According to r2SCAN molecular dynamics, one impact of a neutral 25 eV Ar atom on (0001) face of α-quartz SiO2 bearing 9.7 geminal Si–OH per nm², after 2.8 HCl per nm² were added (incident along the normal, on a line that passes 1.88 Å from Cl 2.1 Å above the top and 0.48 Å from H 0.6 Å above the top, slab at 0 K) (remark: the total energy wasn't well conserved; one trajectory, not a mean) has a maximum Si recoil energy in the slab of 1.44 eV, a maximum O recoil energy in the slab of 7.50 eV, a maximum H recoil energy in the slab of 0.75 eV and a maximum Cl recoil energy in the slab of 2.37 eV.